Calculations on BaMn₃P₄O₁₄(100) surface (P2₁/c, monoclinic) (top layer a half layer of MnO₂, then O) with r2SCAN+U yield a sphere-integrated magnetisation of the outermost manganese atoms of 3.94 μ_B. Calculations on GaCr₂V(100) surface (Ama2, orthorhombic) (top layer a half layer of Cr, then VCrGa, pattern: 2 of 2 that end so) with DFT-r2SCAN yield a sphere-integrated magnetisation of the outermost chromium atoms of 3.47 μ_B and a sphere-integrated magnetisation of the outermost vanadium atoms of 1.85 μ_B. Calculations on FeSr₂BaO₅(013) surface (Immm, orthorhombic) (top layer a half layer of FeO, then O) with DFT-r2SCAN yield a sphere-integrated magnetisation of the outermost iron atoms of 3.60 μ_B. Calculations on GdNaO₂(001) surface (I4₁/amd, tetragonal) (top layer O, then NaGd) with DFT-r2SCAN yield a sphere-integrated magnetisation of the outermost gadolinium atoms of 6.82 μ_B.